DFT results

Calculations on bromine replacing oxygen (BrO) (next to 1 Ir) in Ba2IrO4 in I4/mmm, no. 139 (on 1 of 20 sublattice sites) with LDA (remark: doubtful: it includes the strain energy of another functional's geometry) yield an energy of substitution of 2.47 eV. Calculations on palladium replacing tin (PdSn) in Cu3Au-type Pt3Sn (on 1 of 8 sublattice sites) with HSE06 yield an average DOS within approximately ±0.4 eV of the Fermi level of 0.464 states/eV per atom. With LDA, we obtain for the (11-20) surface of V in Im-3m (10.7 Å film) a work function Φ of 5.17 eV. Measurements on V (Im-3m) find a work function of 4.3 eV (bulk). With r2SCAN, we obtain for a neutral vacant palladium site (VPd) (next to 10 Pd and 2 Ta) in TaPd7 in C2/m, no. 12 (cell size N_atoms = 32) an average outward relaxation of the first-neighbor shell around the defect of -0.046 Å and a largest displacement of a host atom of 0.105 Å. With HSE06, we obtain for the (010) surface of ScZr4In in Cmmm (14.1 Å film) a calculated band gap of 0.00 eV. With r²SCAN+D3(BJ)-ATM, we obtain for bromine replacing oxygen (BrO) in ilmenite-type MgTiO3 (on 1 of 24 sublattice sites) a M_tot per cell of 1 μB and a maximum local spin moment of 0.370 μB. With r2SCAN, we obtain for FePd2Ni6 in C2/m a mean atomic volume of 11.8 Å³/atom. Calculations on oxygen replacing chlorine (OCl) in CuH3NCl in I2_13, no. 199 (on 1 of 8 sublattice sites) with HSE06 yield a calculated largest gap near EF of 3.412 eV and a calculated occupied-unoccupied gap of 0.000 eV. Calculations on a sheet of MoVS3Se in Cm (2 layers) with r²SCAN+D3(BJ)+SOC yield a cleavage energy Ecl of 0.51 J/m2. Calculations on KClF6 in R-3 with HSE06 yield a mean atomic volume of 14.9 Å³/atom. Calculations on a film, in (10-10) orientation, of YPt2Ga (about 11 Å thick, orientation given in the ordered crystal's axes, with gold in place of the outermost platinum) with r2SCAN yield a work function Φ of 3.64 eV. Calculations on a sheet of CuTeSeCl in P21/c (3 layers) with r²SCAN+D4 yield an effective mass of electrons of 1.47 mₑ. With r2SCAN, we obtain for Sr2H2BrI in P4mm a lattice parameter along the a axis of 4.257 Å and a c-axis lattice parameter of 8.055 Å. With HSE06, we obtain for Zn substituting for Mn in Ti2MnIr2CoAl2 in P-4m2 (1 in 4) an average DOS within approximately ±0.4 eV of the Fermi level of 0.189 states/eV per atom, a spin polarisation of the electronic states near the Fermi level of 72.08 %, a M_tot per cell of 7 μB and a maximum local spin moment of 4.044 μB. With optB88-vdW, we obtain for Hf3Zn3N in Fd-3m, no. 227 (remark: doubtful: it includes the strain energy of another functional's geometry) a formation energy of -0.80 eV atom⁻¹. Calculations on ZrSn2S5Se in Cm with rVV10 yield a G_VRH of 18.11 GPa, an aggregate Young's modulus Y (VRH) of 46.20 GPa and a ν_VRH of 0.275.